Task: estimate the PBEsol on r²SCAN+rVV10 geometries result for calcium-doped TiO2 anatase with interstitial hydrogen (1 Ca in place of Ti and 2 H_int in 8 formula units) (space group P1, fully optimized lattice, most stable atomic arrangement found, axes referred to ideal anatase with a ≤ b) (remark: not checked against measurements).
Answer: mean Born effective charge Z*_aa of O -2.91 e, bb component of the Born effective charge tensor averaged over O sites -2.79 e, mean Born effective charge Z*_cc of O -2.57 e, mean Born effective charge Z*_aa of H 0.68 e, bb component of the Born effective charge tensor averaged over H sites 0.59 e and mean Born effective charge Z*_cc of H 0.31 e

Q: What does PBEsol on r²SCAN+rVV10 geometries give for rutile TiO2 with 1 Mg for Ti and 1 O vacancy in 12 formula units (lowest arrangement found, stress-free, space group Pm, the ideal rutile cell's axes a ≤ b) (remark: not checked against measurements)?
A: The mean Born effective charge Z*_aa of O is -2.85 e, the bb component of the Born effective charge tensor averaged over O sites is -2.85 e and the mean Born effective charge Z*_cc of O is -3.41 e.

Q: What does PBEsol on r²SCAN+rVV10 geometries give for lead-doped TiO2 anatase with interstitial hydrogen (1 Pb in place of Ti and 2 H_int in 8 formula units) (space group P2, fully optimized lattice, most stable atomic arrangement found, axes referred to ideal anatase with a ≤ b) (remark: not checked against measurements)?
A: The mean Born effective charge Z*_aa of O is -2.94 e, the bb component of the Born effective charge tensor averaged over O sites is -2.94 e, the mean Born effective charge Z*_cc of O is -2.71 e, the mean Born effective charge Z*_aa of H is 0.61 e, the bb component of the Born effective charge tensor averaged over H sites is 0.61 e and the mean Born effective charge Z*_cc of H is 0.33 e.

Q: What does PBEsol on r²SCAN+rVV10 geometries give for B1 MgO with 2 substitutional Be on the Mg sublattice per 16-formula-unit supercell (lowest arrangement found, stress-free, space group Cc, pseudocubic axes a ≤ b ≤ c) (remark: not checked against measurements)?
A: The mean Born effective charge Z*_aa of O is -1.97 e, the bb component of the Born effective charge tensor averaged over O sites is -1.97 e and the mean Born effective charge Z*_cc of O is -1.95 e.

Q: What does PBEsol on r²SCAN+rVV10 geometries give for RP-phase Sr5Ti4O13 (stress-free, space group Ccce, the ideal Ruddlesden-Popper cell's axes a ≤ b) (remark: not checked against measurements)?
A: The mean Born effective charge Z*_aa of O is -3.16 e, the bb component of the Born effective charge tensor averaged over O sites is -3.16 e and the mean Born effective charge Z*_cc of O is -2.99 e.

Task: estimate the PBEsol on r²SCAN+rVV10 geometries result for a TiO2/ZrO2 superlattice (rutile phase, (110) stacking) (2 + 2 cation planes per period, relaxed to zero stress, P-1, axes of the ideal rutile cell chosen so that a ≤ b) (remark: not checked against measurements).
Answer: mean Born effective charge Z*_aa of O -2.74 e, bb component of the Born effective charge tensor averaged over O sites -2.72 e and mean Born effective charge Z*_cc of O -3.26 e